First-principles data

Within PBEsol, tetragonal LLTO (LiLaTi2O6) (remark: doubtful) is found to have a directionally averaged hole effective mass (harmonic mean) of 1.221 mₑ. Within PBE+D3(BJ), W2Mo2S3Te5 in Pm is found to have a directionally averaged hole effective mass (harmonic mean) of 2.251 mₑ. Within WC, Cu3TeS3Cl in R3m is found to have a directionally averaged hole effective mass (harmonic mean) of 0.831 mₑ. rhombohedral NaBiSe2 in #160 was studied in PBEsol, where its directionally averaged hole effective mass (harmonic mean) equals 0.358 mₑ.